Task: estimate the r2SCAN meta-GGA result for a Mg_Hf-H_i pair in monoclinic HfO2 (total magnetic moment 1 μB for q = -2 and 0 μB for q = -3, metastable configuration at q = -2) (remark: one charge is never the lowest (negative U); the pair isn't bound at some charges; this method missed its lab check).
Answer: E(2−/3−) - E_VBM 2.53 eV and E_CBM - E(2−/3−) 2.06 eV

Q: What does HSE06 hybrid DFT give for Se on Si's site next to Te on Si's site in diamond cubic Si (Fd-3m) (net spin 1 μB at charge +1 and 0 μB at charge 0) (remark: depends on the cell's size)?
A: The E(1+/0) - E_VBM is 1.05 eV and the E_CBM - E(1+/0) is 0.09 eV.

Task: estimate the DD-RSH-CAM result for Na_Al in sapphire (Al2O3) (remark: the host's gap may be too wide).
Answer: E(0/1−) - E_VBM 2.56 eV

Q: What does HISS give for a S_N-Sn_Ga pair in GaN (total magnetic moment 0 μB for q = +2 and 1 μB for q = +1, metastable configuration at q = +2) (remark: the pair isn't bound at some charges; this method missed its lab check)?
A: The E(2+/1+) - E_VBM is 3.50 eV and the E_CBM - E(2+/1+) is 0.55 eV.